DFT (r2SCAN) predicts that SrMg$_2$Ga$_2$N$_4$ (C2/m) has a mass per unit volume of 4.74 g/cm³, an energy above the convex hull of competing phases of -31 meV/atom and a crystal binding energy relative to isolated atoms of 4.17 eV atom⁻¹. Measurements on SrMg2Ga2N4 (tetragonal, I4/m) find a density of 4.77 g/cm³ (173 K, calculated from X-ray cell). DFT (r2SCAN) gives TaMn$_2$Pt$_9$ (P4/mmm) a mass per unit volume of 18.57 g/cm³, an energy above the convex hull of competing phases of 77 meV/atom, a crystal binding energy relative to isolated atoms of 6.02 eV atom⁻¹ and a DOS(E$_F$) of 0.74 per eV per atom. DFT (r2SCAN) gives low-cristobalite gallium phosphate a mass per unit volume of 3.27 g/cm³, an energy above the convex hull of competing phases of 8 meV/atom and a crystal binding energy relative to isolated atoms of 5.24 eV atom⁻¹. Measurements on GaPO4 (C2221) find a density of 3.26 g/cm³ (orthorhombic (pseudotetragonal), metastable modification, X-ray density). DFT (r2SCAN) predicts that ScTi$_2$N$_3$ (P$\bar{3}$m1) has a mass per unit volume of 5.05 g/cm³, an energy above the convex hull of competing phases of 0 meV/atom, a crystal binding energy relative to isolated atoms of 6.65 eV atom⁻¹ and a DOS(E$_F$) of 0.32 per eV per atom. r2SCAN+U gives K$_3$NaFe$_2$O$_8$ (P$\bar{3}$m1) a mass per unit volume of 2.92 g/cm³ and an energy above the convex hull of competing phases of 89 meV/atom. DFT (r2SCAN) predicts that Ag3SbS4 (I-42m) has a mass per unit volume of 4.91 g/cm³, an energy above the convex hull of competing phases of 14 meV/atom and a crystal binding energy relative to isolated atoms of 3.05 eV atom⁻¹. DFT (r2SCAN) gives BaSiN$_2$ (Cmce) a mass per unit volume of 5.27 g/cm³, an energy above the convex hull of competing phases of -133 meV/atom and a crystal binding energy relative to isolated atoms of 5.44 eV atom⁻¹. DFT (r2SCAN) gives lanthanum tetraboride (P4/mbm) a mass per unit volume of 5.39 g/cm³, an energy above the convex hull of competing phases of -28 meV/atom, a crystal binding energy relative to isolated atoms of 6.36 eV atom⁻¹ and a DOS(E$_F$) of 0.11 per eV per atom. As measured, LaB4 (P4/mbm) has a density of 5.44 g/cm³ (UB4 type, X-ray density). DFT (r2SCAN) predicts that Li$_2$CaI$_4$ (P4$_1$22) has a mass per unit volume of 3.78 g/cm³, an energy above the convex hull of competing phases of 16 meV/atom and a crystal binding energy relative to isolated atoms of 3.04 eV atom⁻¹. DFT (r2SCAN) predicts that Mg$_2$Al (P6$_3$/mmc) has a mass per unit volume of 2.05 g/cm³, an energy above the convex hull of competing phases of 76 meV/atom, a crystal binding energy relative to isolated atoms of 2.28 eV atom⁻¹ and a DOS(E$_F$) of 0.41 per eV per atom. r2SCAN+U predicts that Ca3Mo2O7 (Cc) has a mass per unit volume of 4.62 g/cm³ and an energy above the convex hull of competing phases of 10 meV/atom. DFT (r2SCAN) predicts that Ta$_3$Fe$_8$Ga (P3m1) has a mass per unit volume of 11.11 g/cm³, an energy above the convex hull of competing phases of 60 meV/atom, a crystal binding energy relative to isolated atoms of 5.40 eV atom⁻¹ and a DOS(E$_F$) of 0.56 per eV per atom. DFT (r2SCAN) predicts that BaSrMgWO6 (F-43m) has a mass per unit volume of 6.83 g/cm³, an energy above the convex hull of competing phases of 10 meV/atom and a crystal binding energy relative to isolated atoms of 6.05 eV atom⁻¹. DFT (r2SCAN) gives Mn2CoAl2B2 (Cmmm) a mass per unit volume of 5.72 g/cm³, an energy above the convex hull of competing phases of 19 meV/atom, a crystal binding energy relative to isolated atoms of 4.83 eV atom⁻¹ and a DOS(E$_F$) of 0.37 per eV per atom. DFT (r2SCAN) predicts that SmHO (F-43m) has a mass per unit volume of 6.92 g/cm³ and an energy above the convex hull of competing phases of -41 meV/atom. DFT (r2SCAN) gives MnRh$_4$Ge$_2$ (R$\bar{3}$m) a mass per unit volume of 9.99 g/cm³, an energy above the convex hull of competing phases of 6 meV/atom, a crystal binding energy relative to isolated atoms of 5.19 eV atom⁻¹ and a DOS(E$_F$) of 0.32 per eV per atom. DFT (r2SCAN) gives orthorhombic perovskite thulium nickelate a mass per unit volume of 8.99 g/cm³ and an energy above the convex hull of competing phases of -42 meV/atom. r2SCAN+rVV10 gives Gd$_3$NCl$_6$ (P$\bar{1}$) a mass per unit volume of 4.89 g/cm³, an energy above the convex hull of competing phases of 3 meV/atom and a crystal binding energy relative to isolated atoms of 5.12 eV atom⁻¹. DFT (r2SCAN) predicts that ordered Sr$_{0.5}$Ca$_{0.5}$O$_2$ (C2/m) has a mass per unit volume of 4.09 g/cm³, an energy above the convex hull of competing phases of 48 meV/atom and a crystal binding energy relative to isolated atoms of 4.60 eV atom⁻¹. DFT (r2SCAN) gives scheelite-type barium molybdate (I4$_1$/a) a mass per unit volume of 4.91 g/cm³, an energy above the convex hull of competing phases of -116 meV/atom and a crystal binding energy relative to isolated atoms of 5.93 eV atom⁻¹. Measurements on BaMoO4 (I41/a) find a density of 4.975 g/cm³ (scheelite). r2SCAN+rVV10 gives Na$_2$MgCl$_4$ (Pbam) a mass per unit volume of 2.33 g/cm³, an energy above the convex hull of competing phases of 5 meV/atom and a crystal binding energy relative to isolated atoms of 3.50 eV atom⁻¹. DFT (r2SCAN) gives NbMnSi (P-62m) a mass per unit volume of 6.78 g/cm³, an energy above the convex hull of competing phases of 11 meV/atom, a crystal binding energy relative to isolated atoms of 5.38 eV atom⁻¹ and a DOS(E$_F$) of 0.56 per eV per atom. r2SCAN+rVV10 gives SrBr$_2$·H$_2$O (Pnma) a mass per unit volume of 3.97 g/cm³, an energy above the convex hull of competing phases of -15 meV/atom and a crystal binding energy relative to isolated atoms of 3.86 eV atom⁻¹. DFT (r2SCAN) gives AgGa$_3$As$_2$Se$_2$ (P$\bar{4}$m2) a mass per unit volume of 5.44 g/cm³, an energy above the convex hull of competing phases of 16 meV/atom and a crystal binding energy relative to isolated atoms of 3.25 eV atom⁻¹. DFT (r2SCAN) predicts that CdSiAsP (Cc) has a mass per unit volume of 4.55 g/cm³, an energy above the convex hull of competing phases of 3 meV/atom and a crystal binding energy relative to isolated atoms of 3.24 eV atom⁻¹. DFT (r2SCAN) gives Ti$_5$FeSb$_2$ (I4/mcm) a mass per unit volume of 6.43 g/cm³, an energy above the convex hull of competing phases of 28 meV/atom, a crystal binding energy relative to isolated atoms of 4.59 eV atom⁻¹ and a DOS(E$_F$) of 0.92 per eV per atom. DFT (r2SCAN) gives RuBe$_2$ (Fd$\bar{3}$m) a mass per unit volume of 6.94 g/cm³, a crystal binding energy relative to isolated atoms of 4.99 eV atom⁻¹ and a DOS(E$_F$) of 0.376 per eV per atom. hybrid DFT (HSE06) gives erbium aluminate (Pnma) a mass per unit volume of 8.07 g/cm³ and an energy above the convex hull of competing phases of 6 meV/atom. r2SCAN+U predicts that cubic lanthanum oxide (Ia$\bar{3}$) has a mass per unit volume of 5.87 g/cm³. Measurements on it find a density of 5.898 g/cm³ (cubic). DFT (r2SCAN) predicts that Nb3Co4B7 (Cmcm) has a mass per unit volume of 7.62 g/cm³, an energy above the convex hull of competing phases of 6 meV/atom, a crystal binding energy relative to isolated atoms of 6.37 eV atom⁻¹ and a DOS(E$_F$) of 0.37 per eV per atom. DFT (r2SCAN) gives MnTl3 (P42/mnm) a mass per unit volume of 10.39 g/cm³, an energy above the convex hull of competing phases of 154 meV/atom, a crystal binding energy relative to isolated atoms of 2.22 eV atom⁻¹ and a DOS(E$_F$) of 0.54 per eV per atom. DFT (r2SCAN) predicts that BaSnTeO6 (P312) has a mass per unit volume of 5.56 g/cm³, an energy above the convex hull of competing phases of -33 meV/atom and a crystal binding energy relative to isolated atoms of 4.69 eV atom⁻¹.